Relaxed structures from a DFT study of these cases, among others:
- a bilayer of HfSSe (Se-Hf-S from the bottom) on GaSe in AbbA BaC stacking; sites lettered from the bottom, anions in capitals, strained to a common lattice
- a bilayer of HfSSe (Se-Hf-S from the bottom) on GaSe in AbbA CbA stacking; sites lettered from the bottom, anions in capitals, strained to a common lattice
- a bilayer of HfSSe (Se-Hf-S from the bottom) on GaSe midway between AbbA BaC and AbbA CbA stacking; sites lettered from the bottom, anions in capitals, strained to a common lattice
- a bilayer of HfSSe (Se-Hf-S from the bottom) on GaSe in AbbA AcB stacking; sites lettered from the bottom, anions in capitals, strained to a common lattice
- a bilayer of HfSSe (Se-Hf-S from the bottom) on GaSe sliding from AbbA BaC to AbbA CbA stacking; sites lettered from the bottom, anions in capitals, strained to a common lattice
- a bilayer of HfSSe (Se-Hf-S from the bottom) on GaSe with its upper layer shifted 1/6 of the cell's long diagonal from AbbA AcB stacking; sites lettered from the bottom, anions in capitals, strained to a common lattice
- a bilayer of HfSSe (Se-Hf-S from the bottom) on GaSe with its upper layer shifted 5/12 of the cell's long diagonal from AbbA AcB stacking; sites lettered from the bottom, anions in capitals, strained to a common lattice
- a bilayer of HfSSe (Se-Hf-S from the bottom) on GaSe with its upper layer shifted 7/12 of the cell's long diagonal from AbbA AcB stacking; sites lettered from the bottom, anions in capitals, strained to a common lattice

They can include metastable forms, forms that only their symmetry keeps from distorting, and reference structures, such as a clean host or a free molecule. Many lattices were held, and may come from another functional.

A free-standing sheet (2 Ga, 1 Hf, 1 S and 3 Se atoms), relaxed in r2SCAN+rVV10:
7
Lattice="3.2212 -1.8598 0 3.2212 1.8598 0 0 0 25" pbc="T T F"
Se 0 0 6.71
Ga 2.147 0 7.887
Ga 2.147 0 10.319
Se 0 0 11.497
Se 0 0 15.339
Hf 4.295 0 16.933
S 2.147 0 18.304

A free-standing sheet (2 Ga, 1 Hf, 1 S and 3 Se atoms), relaxed in r2SCAN+rVV10 with the layers' lateral shift held:
7
Lattice="3.2212 -1.8598 0 3.2212 1.8598 0 0 0 25" pbc="T T F"
Se 0.011 0 6.831
Ga 2.159 0 8.009
Ga 2.138 0 10.44
Se 6.429 0 11.617
Se 1.077 0 15.204
Hf 5.366 0 16.797
S 3.221 0 18.169

A free-standing sheet (2 Ga, 1 Hf, 1 S and 3 Se atoms), relaxed in r2SCAN+rVV10:
7
Lattice="3.2212 -1.8598 0 3.2212 1.8598 0 0 0 25" pbc="T T F"
Se 0 0 6.992
Ga 2.147 0 8.169
Ga 2.147 0 10.601
Se 0 0 11.778
Se 2.147 0 15.076
Hf 0 0 16.67
S 4.295 0 18.041

A free-standing sheet (2 Ga, 1 Hf, 1 S and 3 Se atoms), relaxed in r2SCAN+rVV10 with the layers' lateral shift held:
7
Lattice="3.2212 -1.8598 0 3.2212 1.8598 0 0 0 25" pbc="T T F"
Se 6.438 0 6.969
Ga 2.143 0 8.146
Ga 2.151 0 10.577
Se 0.004 0 11.754
Se 2.683 0 15.084
Hf 0.538 0 16.679
S 4.832 0 18.05

A free-standing sheet (2 Ga, 1 Hf, 1 S and 3 Se atoms), relaxed in r2SCAN+rVV10 with the layers' lateral shift held:
7
Lattice="3.2212 -1.8598 0 3.2212 1.8598 0 0 0 25" pbc="T T F"
Se 0 0 6.956
Ga 2.147 0 8.133
Ga 2.149 0 10.565
Se 6.441 0 11.742
Se 3.221 0 15.094
Hf 1.074 0 16.688
S 5.368 0 18.059

A free-standing sheet (2 Ga, 1 Hf, 1 S and 3 Se atoms), relaxed in r2SCAN+rVV10 with the layers' lateral shift held:
7
Lattice="3.2212 -1.8598 0 3.2212 1.8598 0 0 0 25" pbc="T T F"
Se 0.005 0 6.991
Ga 2.152 0 8.168
Ga 2.145 0 10.6
Se 6.436 0 11.777
Se 3.76 0 15.055
Hf 1.609 0 16.648
S 5.905 0 18.02

A free-standing sheet (2 Ga, 1 Hf, 1 S and 3 Se atoms), relaxed in r2SCAN+rVV10:
7
Lattice="3.2212 -1.8598 0 3.2212 1.8598 0 0 0 25" pbc="T T F"
Se 0 0 7.037
Ga 2.147 0 8.214
Ga 2.147 0 10.645
Se 0 0 11.821
Se 4.295 0 15.017
Hf 2.147 0 16.611
S 0 0 17.983

A free-standing sheet (2 Ga, 1 Hf, 1 S and 3 Se atoms), relaxed in r2SCAN+rVV10 with the layers' lateral shift held:
7
Lattice="3.2212 -1.8598 0 3.2212 1.8598 0 0 0 25" pbc="T T F"
Se 6.432 0 6.838
Ga 2.138 0 8.015
Ga 2.155 0 10.446
Se 0.013 0 11.624
Se 5.365 0 15.195
Hf 3.225 0 16.789
S 1.074 0 18.16

A free-standing sheet (2 Ga, 1 Hf, 1 S and 3 Se atoms), relaxed in rev-vdW-DF2:
7
Lattice="3.2282 -1.8638 0 3.2282 1.8638 0 0 0 26" pbc="T T F"
Se 0 0 7.203
Ga 2.152 0 8.41
Ga 2.152 0 10.858
Se 0 0 12.068
Se 0 0 15.813
Hf 4.304 0 17.424
S 2.152 0 18.798

A free-standing sheet (2 Ga, 1 Hf, 1 S and 3 Se atoms), relaxed in rev-vdW-DF2 with the layers' lateral shift held:
7
Lattice="3.2282 -1.8638 0 3.2282 1.8638 0 0 0 26" pbc="T T F"
Se 0.01 0 7.317
Ga 2.162 0 8.524
Ga 2.144 0 10.973
Se 6.444 0 12.182
Se 1.08 0 15.686
Hf 5.376 0 17.298
S 3.228 0 18.672

A free-standing sheet (2 Ga, 1 Hf, 1 S and 3 Se atoms), relaxed in rev-vdW-DF2:
7
Lattice="3.2282 -1.8638 0 3.2282 1.8638 0 0 0 26" pbc="T T F"
Se 0 0 7.473
Ga 2.152 0 8.68
Ga 2.152 0 11.129
Se 0 0 12.339
Se 2.152 0 15.565
Hf 0 0 17.178
S 4.304 0 18.551

A free-standing sheet (2 Ga, 1 Hf, 1 S and 3 Se atoms), relaxed in rev-vdW-DF2 with the layers' lateral shift held:
7
Lattice="3.2282 -1.8638 0 3.2282 1.8638 0 0 0 26" pbc="T T F"
Se 6.453 0 7.451
Ga 2.148 0 8.658
Ga 2.156 0 11.107
Se 0.004 0 12.316
Se 2.689 0 15.571
Hf 0.539 0 17.184
S 4.842 0 18.557

A free-standing sheet (2 Ga, 1 Hf, 1 S and 3 Se atoms), relaxed in rev-vdW-DF2 with the layers' lateral shift held:
7
Lattice="3.2282 -1.8638 0 3.2282 1.8638 0 0 0 26" pbc="T T F"
Se 0.001 0 7.446
Ga 2.153 0 8.653
Ga 2.153 0 11.102
Se 6.454 0 12.311
Se 3.228 0 15.571
Hf 1.076 0 17.183
S 5.38 0 18.556

A free-standing sheet (2 Ga, 1 Hf, 1 S and 3 Se atoms), relaxed in rev-vdW-DF2 with the layers' lateral shift held:
7
Lattice="3.2282 -1.8638 0 3.2282 1.8638 0 0 0 26" pbc="T T F"
Se 0.006 0 7.481
Ga 2.158 0 8.689
Ga 2.148 0 11.138
Se 6.448 0 12.347
Se 3.768 0 15.53
Hf 1.613 0 17.143
S 5.918 0 18.517

A free-standing sheet (2 Ga, 1 Hf, 1 S and 3 Se atoms), relaxed in rev-vdW-DF2:
7
Lattice="3.2282 -1.8638 0 3.2282 1.8638 0 0 0 26" pbc="T T F"
Se 0 0 7.527
Ga 2.152 0 8.734
Ga 2.152 0 11.183
Se 0 0 12.392
Se 4.304 0 15.493
Hf 2.152 0 17.105
S 0 0 18.48

A free-standing sheet (2 Ga, 1 Hf, 1 S and 3 Se atoms), relaxed in rev-vdW-DF2 with the layers' lateral shift held:
7
Lattice="3.2282 -1.8638 0 3.2282 1.8638 0 0 0 26" pbc="T T F"
Se 6.446 0 7.323
Ga 2.142 0 8.531
Ga 2.16 0 10.979
Se 0.013 0 12.189
Se 5.376 0 15.678
Hf 3.232 0 17.289
S 1.076 0 18.663

A free-standing sheet (2 Ga, 1 Hf, 1 S and 3 Se atoms), relaxed in optB86b-vdW:
7
Lattice="3.222 -1.8602 0 3.222 1.8602 0 0 0 26" pbc="T T F"
Se 0 0 7.201
Ga 2.148 0 8.41
Ga 2.148 0 10.854
Se 0 0 12.066
Se 0 0 15.808
Hf 4.296 0 17.421
S 2.148 0 18.799

A free-standing sheet (2 Ga, 1 Hf, 1 S and 3 Se atoms), relaxed in optB86b-vdW with the layers' lateral shift held:
7
Lattice="3.222 -1.8602 0 3.222 1.8602 0 0 0 26" pbc="T T F"
Se 0.011 0 7.315
Ga 2.159 0 8.524
Ga 2.139 0 10.968
Se 6.431 0 12.18
Se 1.078 0 15.682
Hf 5.366 0 17.295
S 3.222 0 18.673

A free-standing sheet (2 Ga, 1 Hf, 1 S and 3 Se atoms), relaxed in optB86b-vdW:
7
Lattice="3.222 -1.8602 0 3.222 1.8602 0 0 0 26" pbc="T T F"
Se 0 0 7.47
Ga 2.148 0 8.679
Ga 2.148 0 11.124
Se 0 0 12.336
Se 2.148 0 15.561
Hf 0 0 17.176
S 4.296 0 18.553

A free-standing sheet (2 Ga, 1 Hf, 1 S and 3 Se atoms), relaxed in optB86b-vdW with the layers' lateral shift held:
7
Lattice="3.222 -1.8602 0 3.222 1.8602 0 0 0 26" pbc="T T F"
Se 6.44 0 7.448
Ga 2.144 0 8.657
Ga 2.152 0 11.102
Se 0.004 0 12.313
Se 2.684 0 15.568
Hf 0.538 0 17.182
S 4.833 0 18.559

A free-standing sheet (2 Ga, 1 Hf, 1 S and 3 Se atoms), relaxed in optB86b-vdW with the layers' lateral shift held:
7
Lattice="3.222 -1.8602 0 3.222 1.8602 0 0 0 26" pbc="T T F"
Se 0.001 0 7.443
Ga 2.149 0 8.652
Ga 2.148 0 11.096
Se 6.442 0 12.307
Se 3.222 0 15.568
Hf 1.074 0 17.182
S 5.37 0 18.559

A free-standing sheet (2 Ga, 1 Hf, 1 S and 3 Se atoms), relaxed in optB86b-vdW with the layers' lateral shift held:
7
Lattice="3.222 -1.8602 0 3.222 1.8602 0 0 0 26" pbc="T T F"
Se 0.007 0 7.476
Ga 2.154 0 8.686
Ga 2.144 0 11.13
Se 6.436 0 12.341
Se 3.761 0 15.53
Hf 1.61 0 17.144
S 5.906 0 18.522

A free-standing sheet (2 Ga, 1 Hf, 1 S and 3 Se atoms), relaxed in optB86b-vdW:
7
Lattice="3.222 -1.8602 0 3.222 1.8602 0 0 0 26" pbc="T T F"
Se 0 0 7.523
Ga 2.148 0 8.732
Ga 2.148 0 11.177
Se 0 0 12.386
Se 4.296 0 15.491
Hf 2.148 0 17.106
S 0 0 18.484

A free-standing sheet (2 Ga, 1 Hf, 1 S and 3 Se atoms), relaxed in optB86b-vdW with the layers' lateral shift held:
7
Lattice="3.222 -1.8602 0 3.222 1.8602 0 0 0 26" pbc="T T F"
Se 6.432 0 7.322
Ga 2.137 0 8.531
Ga 2.157 0 10.975
Se 0.014 0 12.187
Se 5.366 0 15.673
Hf 3.226 0 17.286
S 1.074 0 18.664

A free-standing sheet (2 Ga, 1 Hf, 1 S and 3 Se atoms), relaxed in LDA:
7
Lattice="3.1725 -1.8317 0 3.1725 1.8317 0 0 0 25" pbc="T T F"
Se 0 0 6.791
Ga 2.115 0 7.978
Ga 2.115 0 10.381
Se 0 0 11.571
Se 0 0 15.233
Hf 4.23 0 16.832
S 2.115 0 18.197

A free-standing sheet (2 Ga, 1 Hf, 1 S and 3 Se atoms), relaxed in LDA with the layers' lateral shift held:
7
Lattice="3.1725 -1.8317 0 3.1725 1.8317 0 0 0 25" pbc="T T F"
Se 0.009 0 6.91
Ga 2.124 0 8.097
Ga 2.107 0 10.5
Se 6.335 0 11.69
Se 1.06 0 15.1
Hf 5.284 0 16.7
S 3.173 0 18.065

A free-standing sheet (2 Ga, 1 Hf, 1 S and 3 Se atoms), relaxed in LDA:
7
Lattice="3.1725 -1.8317 0 3.1725 1.8317 0 0 0 25" pbc="T T F"
Se 0 0 7.081
Ga 2.115 0 8.269
Ga 2.115 0 10.671
Se 0 0 11.863
Se 2.115 0 14.953
Hf 0 0 16.555
S 4.23 0 17.919

A free-standing sheet (2 Ga, 1 Hf, 1 S and 3 Se atoms), relaxed in LDA with the layers' lateral shift held:
7
Lattice="3.1725 -1.8317 0 3.1725 1.8317 0 0 0 25" pbc="T T F"
Se 6.342 0 7.053
Ga 2.112 0 8.24
Ga 2.119 0 10.643
Se 0.003 0 11.834
Se 2.643 0 14.969
Hf 0.53 0 16.571
S 4.758 0 17.935

A free-standing sheet (2 Ga, 1 Hf, 1 S and 3 Se atoms), relaxed in LDA with the layers' lateral shift held:
7
Lattice="3.1725 -1.8317 0 3.1725 1.8317 0 0 0 25" pbc="T T F"
Se 0.001 0 7.047
Ga 2.116 0 8.234
Ga 2.115 0 10.637
Se 6.343 0 11.828
Se 3.173 0 14.97
Hf 1.058 0 16.571
S 5.287 0 17.937

A free-standing sheet (2 Ga, 1 Hf, 1 S and 3 Se atoms), relaxed in LDA with the layers' lateral shift held:
7
Lattice="3.1725 -1.8317 0 3.1725 1.8317 0 0 0 25" pbc="T T F"
Se 0.007 0 7.094
Ga 2.121 0 8.282
Ga 2.11 0 10.685
Se 6.336 0 11.875
Se 3.703 0 14.914
Hf 1.585 0 16.515
S 5.816 0 17.88

A free-standing sheet (2 Ga, 1 Hf, 1 S and 3 Se atoms), relaxed in LDA:
7
Lattice="3.1725 -1.8317 0 3.1725 1.8317 0 0 0 25" pbc="T T F"
Se 0 0 7.145
Ga 2.115 0 8.332
Ga 2.115 0 10.736
Se 0 0 11.925
Se 4.23 0 14.868
Hf 2.115 0 16.47
S 0 0 17.836

A free-standing sheet (2 Ga, 1 Hf, 1 S and 3 Se atoms), relaxed in LDA with the layers' lateral shift held:
7
Lattice="3.1725 -1.8317 0 3.1725 1.8317 0 0 0 25" pbc="T T F"
Se 6.336 0 6.918
Ga 2.106 0 8.106
Ga 2.122 0 10.509
Se 0.011 0 11.699
Se 5.285 0 15.088
Hf 3.176 0 16.687
S 1.057 0 18.053

A free-standing sheet (2 Ga, 1 Hf, 1 S and 3 Se atoms), relaxed in r2SCAN+rVV10 with the layers' lateral shift held:
7
Lattice="3.2212 -1.8598 0 3.2212 1.8598 0 0 0 25" pbc="T T F"
Se 3.221 1.848 6.907
Ga 2.147 -0.011 8.084
Ga 2.148 0.009 10.515
Se 3.221 -1.846 11.693
Se 3.221 0.461 15.142
Hf 1.074 0.467 16.736
S 5.368 0.466 18.107
